Calculated properties

Ti8C4N3 (C2/m, monoclinic) / r²SCAN / rms electron velocity at the Fermi level 4.17 10⁵ m/s / plasma frequency for light polarized along a 3.32 eV / ωp (E ∥ b) 3.48 eV / ωp (E ∥ c) 3.50 eV
Hf2O (P-31m, trigonal) / r²SCAN / rms electron velocity at the Fermi level 4.21 10⁵ m/s / plasma frequency for light polarized along a 2.03 eV / ωp (E ∥ b) 2.03 eV / ωp (E ∥ c) 3.54 eV
Zr5Ni4Al (P4/m, tetragonal) / r²SCAN / rms electron velocity at the Fermi level 2.74 10⁵ m/s / plasma frequency for light polarized along a 2.24 eV / ωp (E ∥ b) 2.24 eV / ωp (E ∥ c) 3.32 eV
Er2Ni2In (P4/mbm, tetragonal) / r²SCAN / rms electron velocity at the Fermi level 4.52 10⁵ m/s
MoOs3 (Pm-3m) / r²SCAN / rms electron velocity at the Fermi level 6.23 10⁵ m/s / plasma frequency for light polarized along a 7.48 eV / ωp (E ∥ b) 7.48 eV / ωp (E ∥ c) 7.48 eV
VWNi6 (Pmm2, orthorhombic) / r²SCAN / rms electron velocity at the Fermi level 2.41 10⁵ m/s / plasma frequency for light polarized along a 2.69 eV / ωp (E ∥ b) 3.91 eV / ωp (E ∥ c) 2.08 eV
Cr5SiB2 (I4/mcm, tetragonal) / r²SCAN / rms electron velocity at the Fermi level 2.04 10⁵ m/s / plasma frequency for light polarized along a 2.08 eV / ωp (E ∥ b) 2.08 eV / ωp (E ∥ c) 1.32 eV
ScVB4 (P6/mmm) / r²SCAN / rms electron velocity at the Fermi level 4.83 10⁵ m/s / plasma frequency for light polarized along a 4.27 eV / ωp (E ∥ b) 4.27 eV / ωp (E ∥ c) 2.87 eV
Cu5ZnP (P4/mmm, tetragonal) / r²SCAN / rms electron velocity at the Fermi level 8.03 10⁵ m/s / plasma frequency for light polarized along a 6.50 eV / ωp (E ∥ b) 6.50 eV / ωp (E ∥ c) 6.72 eV
Y2Zr2Rh (I4/mmm, tetragonal) / r²SCAN / rms electron velocity at the Fermi level 3.06 10⁵ m/s / plasma frequency for light polarized along a 3.59 eV / ωp (E ∥ b) 3.59 eV / ωp (E ∥ c) 3.24 eV
MgRhSb (F-43m, cubic) / r²SCAN / rms electron velocity at the Fermi level 7.87 10⁵ m/s / plasma frequency for light polarized along a 6.72 eV / ωp (E ∥ b) 6.72 eV / ωp (E ∥ c) 6.72 eV
Ag4Zn3Al2 (P-1, triclinic) / r²SCAN / rms electron velocity at the Fermi level 11.85 10⁵ m/s / plasma frequency for light polarized along a 6.87 eV / ωp (E ∥ b) 6.44 eV / ωp (E ∥ c) 7.04 eV
InTa2Se4 (Imm2, orthorhombic) / r²SCAN / rms electron velocity at the Fermi level 3.45 10⁵ m/s / plasma frequency for light polarized along a 2.46 eV / ωp (E ∥ b) 0.43 eV / ωp (E ∥ c) 2.77 eV
BaCuGe (P-6m2, hexagonal) / r²SCAN / rms electron velocity at the Fermi level 5.06 10⁵ m/s / plasma frequency for light polarized along a 5.07 eV / ωp (E ∥ b) 5.07 eV / ωp (E ∥ c) 1.41 eV
Zr3W3N (Fd-3m, cubic) / r²SCAN / rms electron velocity at the Fermi level 2.31 10⁵ m/s / plasma frequency for light polarized along a 2.32 eV / ωp (E ∥ b) 2.32 eV / ωp (E ∥ c) 2.32 eV
TiWB2 (Amm2, orthorhombic) / r²SCAN / rms electron velocity at the Fermi level 5.44 10⁵ m/s / plasma frequency for light polarized along a 4.02 eV / ωp (E ∥ b) 3.15 eV / ωp (E ∥ c) 3.99 eV
TaPd3 (Pm-3m, cubic) / r²SCAN / rms electron velocity at the Fermi level 2.74 10⁵ m/s / plasma frequency for light polarized along a 4.14 eV / ωp (E ∥ b) 4.14 eV / ωp (E ∥ c) 4.14 eV
Ti4N (C2/m, monoclinic) / r²SCAN / rms electron velocity at the Fermi level 2.81 10⁵ m/s / plasma frequency for light polarized along a 2.17 eV / ωp (E ∥ b) 3.04 eV / ωp (E ∥ c) 2.23 eV
Sc3TlB (Pm-3m, cubic) / r²SCAN / rms electron velocity at the Fermi level 2.89 10⁵ m/s
LuRu2P2 (I4/mmm) / r²SCAN / rms electron velocity at the Fermi level 5.63 10⁵ m/s / plasma frequency for light polarized along a 3.81 eV / ωp (E ∥ b) 3.81 eV / ωp (E ∥ c) 5.36 eV
Hf4Os5Al (P4/mmm, tetragonal) / r²SCAN / rms electron velocity at the Fermi level 8.19 10⁵ m/s / plasma frequency for light polarized along a 4.75 eV / ωp (E ∥ b) 4.75 eV / ωp (E ∥ c) 3.19 eV
Ba3TaO6 (C2/m, monoclinic) / r²SCAN / rms electron velocity at the Fermi level 0.96 10⁵ m/s / plasma frequency for light polarized along a 0.70 eV / ωp (E ∥ b) 0.65 eV / ωp (E ∥ c) 0.80 eV
SrRh4Si3 (P21/m) / r²SCAN / rms electron velocity at the Fermi level 4.04 10⁵ m/s / plasma frequency for light polarized along a 3.45 eV / ωp (E ∥ b) 3.48 eV / ωp (E ∥ c) 1.85 eV
Lu2AsTe (R-3m, rhombohedral) / r²SCAN / rms electron velocity at the Fermi level 6.77 10⁵ m/s / plasma frequency for light polarized along a 4.59 eV / ωp (E ∥ b) 4.59 eV / ωp (E ∥ c) 3.12 eV